First-principles data

We ran RPBE on rescaled r²SCAN geometries on sulfur trapped by the nickel vacancy in trinickel silicide (Ni3Si) (space group Pm-3m) (S coordination: 11 Ni + 1 Si, one Si atom shifted from Si site to Ni site) (remark: not checked against measurements; the small cell strains the interstitial, raising its energy) and found that its binding energy of interstitial sulfur to the vacancy excluding ZPE (positive for attraction) is 2.96 eV and its S–vacancy binding energy (relative to interstitial S, positive for attraction, with r2SCAN ZPE correction) is 2.99 eV.
We ran DFT-LDA on an antiparallel bilayer of Bi2Te3 midway between AbCaB CbAcB and AbCaB AcBaC stacking (stacking sequence read from the bottom up, capital letters denote anions) (remark: not checked against measurements) and found that its energy relative to AbCaB CbAcB stacking is 43.90 meV per unit cell and its perpendicular distance between facing atomic planes of neighbouring layers is 2.907 Å.
When a C atom (bonded to 3 H and C; 2.9 Å above the adsorbate-free surface's top heavy atom; one of 2 alike) of intact adsorbed AlEt3 on bare, unpassivated (110) GaAs (areal coverage of 0.74 per square nanometer) is calculated with r²SCAN ΔSCF on r²SCAN+rVV10 geometries (remark: not checked against measurements; partly dissociated, with a bond stretched by over 18%), the C 1s binding energy shift relative to C bonded to 3 H and C in gas-phase AlEt3 is -0.80 eV, the initial-state contribution to the C 1s core-level shift relative to C bonded to 3 H and C in gaseous AlEt3 is 0.77 eV and the carbon 1s shift, final-state (screening) part, relative to C bonded to 3 H and C in gaseous triethylaluminum is -1.57 eV.
We ran HSE06 + transition-state theory with a kT/h prefactor on a regular Hf–O bond near the HfSiO4/Si(001) interface (1.4 Å into the amorphous HfSiO4 from interface 1, the upper (001) face of Si against HfSiO4, total charge 0, reaction: Hf-O + H2O → Hf-OH + H-O) (remark: one path at one site in one model; the bonds that change differ from those named; not checked against measurements) and found that its base-10 logarithm of the zero-point-corrected forward rate in s⁻¹ at 125 °C is -7.5, its base-10 logarithm of the zero-point-corrected forward rate in s⁻¹ at 400 °C is 1.1, its log10(k_rev/s⁻¹) with zero-point energy correction at 125 °C is 7.0 and its log10(k_rev/s⁻¹) with zero-point energy correction at 400 °C is 9.7.
We ran r2SCAN meta-GGA on CdTe (F-43m) with N on 3.12% of the Te sites (4.5×10²⁰ cm⁻³) (periodic array of neutral dopants, at the undoped r2SCAN+rVV10 lattice, no spin-orbit coupling) (remark: the same calculation in HSE06 missed its lab check) and found that its Burstein–Moss shift of the undoped host at the same hole concentration in the rigid-band approximation is 0.247 eV, its rigid-band optical mass of the undoped host at the same hole density is 0.614 m₀ and its unscreened plasma energy Ep for an equal density of holes in the frozen band structure of the undoped crystal is 1.01 eV.
We ran r²SCAN-D4//ωB97X-D3(BJ) on the gas-phase ligand exchange Sc(Me-amd)Cp2 + BH3 → ScHCp2 + BH2N(C(CH3)(NCH3))(CH3) (Me-amd: N,N'-dimethylacetamidinate) (remark: not checked against measurements) and found that its heat of reaction ΔH at 298 K is 54.6 kJ mol⁻¹.
We ran RPBE on rescaled r²SCAN geometries on an unsupported (110) film with a thickness of 1.19 nm, made of zirconium disilicide (ZrSi2) (space group Cmcm) (20-layer slab, Si-terminated on both sides, outermost Si–Si interlayer spacing 0.37 Å before relaxation, transport along [1-10] at 300 K) (remark: not checked against measurements) and found that its ballistic conductance per unit width is 3.49 G₀/nm, its ballistic conductance per unit area is 0.225 ×10¹⁵ S/m², its specific ballistic conductance (G/A) divided by its bulk value is 0.969 and its relative conductivity σ/σ_bulk (constant-τ approximation, same τ for both) is 0.644.
We ran detailed balance with unit sticking on rev-vdW-DF2 on CH2CHCHCH2 adsorbed on Ir(100) (remark: this method missed its lab check on binding energies) and found that its log10 of the desorption rate constant in s⁻¹ at 200 °C is -13.5, its log10 of the desorption rate constant in s⁻¹ at 300 °C is -8.0 and its log10 of the desorption rate constant in s⁻¹ at 400 °C is -4.1.
When the reaction AlH(N(CH3)2)2* → Al(N(CH3)2)2* + H* on Al/Ru-terminated RuAl(110) is calculated with harmonic transition-state theory on RPBE//rev-vdW-DF2, the log10 of the forward rate coefficient in s⁻¹ at 200 °C is 10.6, the log10 of the forward rate coefficient in s⁻¹ at 300 °C is 11.1, the log10 of the forward rate coefficient in s⁻¹ at 400 °C is 11.5 and the log10 of the reactive sticking coefficient at 300 °C is 0.0.
When the point defect Nb_In in indium nitride (InN) (using elemental reference phases for the atomic chemical potentials) is calculated with r²SCAN with HSE06 band edges (remark: an unsure finite-size correction; not checked against measurements), the formation energy with the Fermi level at midgap is -4.58 eV and the thermodynamically stable charge state at EF = E_VBM + Eg/2 is 2 e.
We ran r2SCAN meta-GGA on one impact of a neutral 25 eV Ar atom on hydroxylated m-HfO2 (-111) bearing 2.3 on-top and 2.3 bridge-bonded OH/nm², after replacement of OH by Cl at 4.6/nm² (straight down the normal, aimed 0.71 Å off the Cl atom sitting 1.5 Å above the top and 0.86 Å off the Hf atom sitting 0.8 Å below the top, slab at 0 K, at the point of strongest force on the projectile) (remark: not checked against measurements; one trajectory, not a mean) and found that its PE vs. resting slab + distant projectile is 10.21 eV.
We ran HSE06 on r²SCAN geometries on c-BN:Be (F-43m) with Be_B on 6.25% of B sites, 5.3×10²¹ cm⁻³ (periodically repeated neutral dopants, lattice constants fixed at the undoped r2SCAN values, no SOC) (remark: not checked against measurements) and found that its free holes per dopant is 1 and its calculated bandgap of the undoped material is 5.787 eV.
We ran HSE06-D3(BJ)//r²SCAN+rVV10 with a CCSD(T) cluster correction on the etch step (*Si)GeCl3 + Cl(g) → *Si• + GeCl4(g) (Cl• breaking the last Ge-Si back bond, from the Ge side; once the site has reacted with 2 Cl2) on 2×1-reconstructed Si0.5Ge0.5(100) surface, one Cl per dimer atom (one Ge at the site coordinated before the step to Cl at 2.17, 2.17 and 2.17 Å and Si at 2.52 Å, 1.22 nm² simulation cell) (remark: not checked against measurements; includes the strain of a crowded layer; one random arrangement of the alloy; without the halogen atom's spin-orbit coupling) and found that its ΔE_ads before reaction (negative if bound) is -0.12 eV.
We ran r2SCAN meta-GGA on an In atom (neighbours O at 2.10, 2.16, 2.19 and 2.20 Å; H at 1.80 Å; nearest metal Zn at 3.10 Å; 1.8 Å from the defect) at an O vacancy with one H 3.7 Å away (charge +1; as H on metal; the missing O was bonded to 3 In and 2 Zn; the metals nearest to the vacant site are Zn at 2.2 Å, In at 2.2 Å, In at 2.3 Å, In at 2.5 Å and Zn at 2.5 Å) in amorphous phase of In-Ga-Zn-O with 2:1:3 cation stoichiometry (remark: such values missed their lab check, which had only other elements; a learned potential made the glass; the sign means little, as η is near 1) and found that its ¹¹⁵In nuclear quadrupole coupling constant (C_Q) is -227 MHz and its asymmetry parameter of the nuclear quadrupole interaction is 0.97.
When the etch step (*Ge)(*GeH)2Ge• + CH3Cl(g) → (*Ge)(*GeH)2GeCl + CH3(g) (the dangling bond taking Cl from CH3Cl) on slab of Ge(110) whose top-layer atoms are each capped with one H (1.36 nm² supercell) is calculated with rev-vdW-DF2//r²SCAN+rVV10 (remark: not checked against measurements), the ΔE_ads prior to reaction (< 0 when bound) is -0.23 eV, the ΔE (separated reactants → separated products) is 0.12 eV, the reaction energy from separated reactants to adsorbed products is -0.02 eV and the desorption energy of the gas-phase product is 0.14 eV.
When the ligand transfer F* + SiCl4 → Cl* + SiFCl3, which hands Cl to a top Ga atom (originally bonded to 3 N and 3 F) on GaN(0001), with three F for every four top Ga atoms (1.40 nm² cell) is calculated with transition-state theory on HSE06-D3(BJ)//r²SCAN+rVV10 (remark: r2SCAN+rVV10 missed its lab check on barriers; a higher saddle may lie on the way; a lower path may exist; other bonds change too; the polar slab has an unscreened field), the log10 of the first-order rate constant in s⁻¹ for reaction of the adsorbed reactant at 150 °C is 9.4, the log10 of the first-order rate constant in s⁻¹ for reaction of the adsorbed reactant at 250 °C is 9.9 and the log10 of the first-order rate constant in s⁻¹ for reaction of the adsorbed reactant at 350 °C is 10.1.